First-principles data

Task: estimate the B2GP-PLYP-D3(BJ)//ωB97X-D3(BJ) result for the gas-phase dissociative ionization e⁻ + Mo(NtBu)2Cl2 → Mo(NtBu)2Cl⁺ + Cl + 2 e⁻ (remark: not checked against measurements).
Answer: thermochemical threshold energy at 0 K 11.40 eV

Task: estimate the LAK on r²SCAN geometries result for an O atom (bonded to 3 In and 1 Ga; 3.03 Å from the defect) at an O vacancy (charge 0; the missing O was bonded to 2 In and 1 Ga; nearest metals Ga at 1.6 Å, In at 1.7 Å, In at 2.2 Å, Zn at 3.8 Å and In at 3.9 Å) in amorphous In-Ga-Zn-O (In:Ga:Zn = 2:1:1) (remark: such values missed their lab check; a learned potential made the glass).
Answer: quadrupole coupling C_Q of ¹⁷O -3.33 MHz